Relaxed structures from a DFT study of O at the coincidence interface of Ru(0001) with O-terminated α-quartz SiO2(0001)

They can include metastable forms and reference structures, such as a clean host or a free molecule. Learned potentials proposed many of the starting structures, and made any amorphous part.

A slab (O48Ru91Si20), relaxed in r2SCAN with the first 25 atoms held:
159
Lattice="9.4652 2.342 0 -6.7608 7.0261 0 0 0 37.14" pbc="T T F"
Si 2.09 1.326 15.209
Si 6.592 3.058 15.228
Si 3.557 6.033 15.206
Si -1.089 5.077 15.303
O 6.552 4.449 16.041
O 3.452 4.636 15.992
O 1.813 2.608 16.143
O -4.709 7.048 16.205
O 6.249 1.89 16.342
O -1.665 6.231 16.326
O 3.222 7.204 16.305
O -0.812 3.856 16.372
Ru -3.401 7.061 17.901
Ru -0.624 2.4 18.028
Ru 2.076 2.408 18.04
Ru 4.856 2.367 17.996
Ru -1.95 4.682 17.99
Ru 0.694 4.678 18.018
Ru 3.458 4.68 17.973
Ru 6.185 4.686 17.969
Ru 2.101 7.044 17.993
Ru -5.979 7.071 17.987
Ru -0.599 7.055 17.959
Ru 4.692 7.06 17.988
Ru 7.449 2.318 18.052
O -0.915 1.666 6.386
O 4.162 1.988 6.507
O 0.63 4.374 6.547
O 1.126 5.668 6.569
O -4.175 4.686 6.66
O -1.412 2.796 7.355
O -4.641 5.919 7.515
Si 3.839 2.54 7.947
Si -0.735 1.44 7.991
O 2.689 3.706 7.966
Si 1.607 4.905 8.021
Si -3.702 4.778 8.217
O -2.206 5.123 8.63
O 0.697 1.496 8.654
O 5.194 3.079 8.715
O 2.486 6.123 8.721
O 7.81 2.76 8.785
O 3.287 1.405 9.014
O 0.388 4.746 9.11
O 5.082 6.161 9.317
Si 6.431 2.649 9.628
Si 1.875 1.331 9.748
Si -1.078 4.777 9.748
Si 3.565 5.955 9.894
O -0.362 8.164 10.196
O -1.408 3.311 10.364
O -4.978 6.932 10.497
O 3.394 4.515 10.609
O 1.683 2.492 10.861
O 6.528 3.613 10.932
O -1.249 5.847 10.956
O 3.334 7.026 11.079
Si -0.783 7.299 11.483
Si -2.203 2.556 11.552
Si 2.414 3.715 11.604
Si -5.572 6.048 11.705
O -3.314 3.495 12.25
O 1.271 4.654 12.261
O -1.977 8.055 12.273
O 2.617 9.098 12.397
O 0.423 7.098 12.559
O -1.141 2.129 12.697
O 3.318 3.178 12.814
O -4.386 5.797 12.796
Si 1.151 5.871 13.312
Si -0.426 0.899 13.445
Si 4.335 2.094 13.394
Si -3.573 4.55 13.437
O 2.597 6.249 13.916
O 5.585 2.926 13.989
O 0.989 1.363 14.052
O -2.145 4.925 14.104
O 3.581 1.309 14.587
O 0.313 5.456 14.64
O 8.086 2.751 14.662
O 5.043 6.273 14.651
Ru -0.61 0.802 20.037
Ru 2.095 0.801 20.029
Ru -1.985 3.145 20.042
Ru 3.448 3.147 20.047
Ru -3.328 5.505 20.005
Ru -0.628 5.506 20.025
Ru 2.084 5.487 20.019
Ru 4.794 5.493 20.02
Ru -1.967 7.826 20.02
Ru 3.419 7.838 20.049
Ru 0.734 3.144 20.063
Ru 6.14 3.169 20.056
Ru 0.733 7.832 20.07
Ru -0.624 2.371 22.185
Ru 2.092 2.371 22.174
Ru 4.784 2.37 22.171
Ru 7.498 2.381 22.186
Ru -1.984 4.718 22.159
Ru 0.739 4.719 22.169
Ru 3.438 4.716 22.176
Ru 6.129 4.725 22.176
Ru 2.083 7.048 22.174
Ru -6.028 7.063 22.179
Ru -3.32 7.058 22.165
Ru -0.623 7.057 22.17
Ru 4.79 7.055 22.167
Ru -0.618 0.813 24.32
Ru 2.087 0.81 24.324
Ru -1.971 3.155 24.32
Ru 0.731 3.155 24.322
Ru 3.437 3.156 24.319
Ru 6.139 3.154 24.325
Ru -3.326 5.498 24.317
Ru -0.622 5.495 24.314
Ru 2.084 5.495 24.321
Ru 4.787 5.499 24.319
Ru -1.973 7.837 24.321
Ru 0.731 7.838 24.32
Ru 3.437 7.836 24.323
Ru -0.621 2.375 26.457
Ru 2.084 2.375 26.454
Ru 4.789 2.374 26.454
Ru 7.493 2.373 26.457
Ru -1.972 4.717 26.451
Ru 0.73 4.716 26.452
Ru 3.437 4.716 26.457
Ru 6.141 4.717 26.451
Ru -6.028 7.059 26.455
Ru -3.323 7.058 26.453
Ru -0.62 7.057 26.451
Ru 2.085 7.059 26.452
Ru 4.788 7.059 26.453
Ru -0.619 0.812 28.59
Ru 2.085 0.813 28.59
Ru -1.972 3.155 28.59
Ru 0.733 3.155 28.591
Ru 3.437 3.154 28.59
Ru 6.141 3.156 28.591
Ru -3.323 5.497 28.592
Ru -0.62 5.497 28.59
Ru 2.084 5.497 28.589
Ru 4.79 5.497 28.589
Ru -1.971 7.838 28.592
Ru 0.733 7.838 28.59
Ru 3.437 7.839 28.592
Ru -0.621 2.376 30.638
Ru 2.084 2.377 30.639
Ru 4.789 2.376 30.637
Ru 7.494 2.375 30.638
Ru -1.971 4.719 30.637
Ru 0.733 4.715 30.637
Ru 3.437 4.718 30.639
Ru 6.141 4.716 30.638
Ru -6.028 7.06 30.638
Ru -3.323 7.059 30.637
Ru -0.621 7.06 30.637
Ru 2.087 7.06 30.637
Ru 4.787 7.059 30.638

A slab (O48Ru91Si20), relaxed in r2SCAN with the first 25 atoms held:
159
Lattice="9.4652 2.342 0 -6.7608 7.0261 0 0 0 37.14" pbc="T T F"
Si 2.09 1.326 15.209
Si 6.592 3.058 15.228
Si 3.557 6.033 15.206
Si -1.089 5.077 15.303
O 6.552 4.449 16.041
O 3.452 4.636 15.992
O 1.813 2.608 16.143
O -4.709 7.048 16.205
O 6.249 1.89 16.342
O -1.665 6.231 16.326
O 3.222 7.204 16.305
O -0.812 3.856 16.372
Ru -3.401 7.061 17.901
Ru -0.624 2.4 18.028
Ru 2.076 2.408 18.04
Ru 4.856 2.367 17.996
Ru -1.95 4.682 17.99
Ru 0.694 4.678 18.018
Ru 3.458 4.68 17.973
Ru 6.185 4.686 17.969
Ru 2.101 7.044 17.993
Ru -5.979 7.071 17.987
Ru -0.599 7.055 17.959
Ru 4.692 7.06 17.988
Ru 7.449 2.318 18.052
O -0.44 1.119 6.365
O 3.561 2.729 6.533
O -3.669 4.49 6.595
O 5.354 5.517 6.568
O 0.66 5.799 6.6
O 0.2 7.101 7.328
O 3.113 3.891 7.494
Si -0.855 1.443 7.85
O -1.998 2.613 7.979
Si -3.152 3.739 8.04
Si 3.875 2.583 8.128
Si 1.049 5.987 8.176
O 7.97 2.534 8.708
O 5.353 2.726 8.669
O 2.53 6.319 8.658
O 0.45 1.83 8.777
O -2.353 5.005 8.757
O 3.064 1.545 9.023
O 5.106 5.819 9.126
O 0.271 5.126 9.284
Si 6.656 2.518 9.605
Si 1.627 1.441 9.777
Si 3.641 5.885 9.761
Si -1.228 4.906 9.895
O -0.147 8.094 10.318
O 3.225 4.429 10.364
O -5.185 6.991 10.429
O -1.28 3.468 10.619
O 6.637 3.647 10.769
O 1.617 2.478 11.024
O 3.537 6.909 11.005
O -1.484 6.004 11.062
Si -2.145 2.518 11.575
Si 2.351 3.789 11.573
Si -5.532 5.99 11.64
Si -0.841 7.38 11.583
O 4.748 1.281 12.183
O 1.252 4.806 12.186
O 6.154 5.699 12.319
O 2.653 8.9 12.466
O -1.13 1.951 12.689
O -4.282 5.77 12.672
O 0.268 7.136 12.747
O 3.325 3.406 12.802
Si 4.292 2.263 13.372
Si -3.551 4.521 13.407
Si 1.122 5.909 13.355
Si -0.412 0.748 13.46
O 2.58 6.271 13.931
O 5.571 3.013 14
O 0.976 1.282 14.066
O -2.127 4.913 14.089
O 3.552 1.402 14.523
O 5.029 6.325 14.637
O 8.073 2.663 14.681
O 0.345 5.385 14.676
Ru -0.61 0.801 20.037
Ru 2.095 0.801 20.029
Ru -1.986 3.145 20.042
Ru 3.448 3.148 20.047
Ru -3.328 5.506 20.006
Ru -0.628 5.506 20.025
Ru 2.084 5.487 20.019
Ru 4.794 5.493 20.02
Ru -1.967 7.826 20.02
Ru 3.419 7.838 20.049
Ru 0.734 3.144 20.063
Ru 6.14 3.169 20.056
Ru 0.732 7.832 20.07
Ru -0.624 2.371 22.185
Ru 2.091 2.371 22.174
Ru 4.784 2.371 22.171
Ru 7.498 2.381 22.186
Ru -1.985 4.718 22.159
Ru 0.738 4.719 22.169
Ru 3.438 4.716 22.176
Ru 6.129 4.725 22.176
Ru 2.083 7.048 22.174
Ru -6.029 7.064 22.179
Ru -3.32 7.058 22.165
Ru -0.624 7.057 22.17
Ru 4.79 7.055 22.167
Ru -0.618 0.813 24.32
Ru 2.087 0.81 24.323
Ru -1.971 3.155 24.32
Ru 0.731 3.155 24.322
Ru 3.437 3.156 24.319
Ru 6.139 3.154 24.325
Ru -3.326 5.499 24.317
Ru -0.622 5.495 24.313
Ru 2.084 5.495 24.321
Ru 4.787 5.499 24.319
Ru -1.973 7.837 24.321
Ru 0.731 7.838 24.32
Ru 3.437 7.837 24.323
Ru -0.621 2.375 26.457
Ru 2.084 2.375 26.454
Ru 4.789 2.374 26.454
Ru 7.493 2.373 26.457
Ru -1.972 4.717 26.451
Ru 0.73 4.716 26.452
Ru 3.437 4.716 26.457
Ru 6.141 4.717 26.451
Ru -6.028 7.059 26.455
Ru -3.324 7.058 26.453
Ru -0.62 7.057 26.451
Ru 2.085 7.059 26.452
Ru 4.788 7.059 26.453
Ru -0.619 0.812 28.59
Ru 2.085 0.814 28.59
Ru -1.972 3.156 28.59
Ru 0.733 3.155 28.591
Ru 3.436 3.154 28.59
Ru 6.141 3.156 28.591
Ru -3.323 5.497 28.592
Ru -0.62 5.497 28.59
Ru 2.084 5.498 28.589
Ru 4.79 5.497 28.589
Ru -1.971 7.839 28.591
Ru 0.733 7.839 28.59
Ru 3.437 7.839 28.592
Ru -0.621 2.376 30.637
Ru 2.084 2.377 30.639
Ru 4.789 2.376 30.637
Ru 7.493 2.376 30.638
Ru -1.971 4.719 30.637
Ru 0.733 4.715 30.637
Ru 3.437 4.719 30.639
Ru 6.141 4.716 30.638
Ru -6.029 7.06 30.638
Ru -3.323 7.059 30.637
Ru -0.621 7.06 30.637
Ru 2.087 7.06 30.637
Ru 4.787 7.059 30.638
